Simulation summary

AlAgTeSe (space group I212121), V_Te by DD-RSH-CAM => (0/+2) defect level above the top of the valence band 0.94 eV, (0/+2) defect level below the bottom of the conduction band 1.57 eV, (-1/0) defect level above the top of the valence band 1.71 eV, (-1/0) defect level below the bottom of the conduction band 0.80 eV, (-2/-1) defect level above the top of the valence band 1.84 eV, (-2/-1) defect level below the bottom of the conduction band 0.67 eV
CsBaB3O6 (space group P321), B vacancy, site 6g at 0.2 0.58 0.71 by r2SCAN with HSE06 band edges => (-3/-2) defect level above the top of the valence band 4.44 eV, (-3/-2) defect level below the bottom of the conduction band 1.23 eV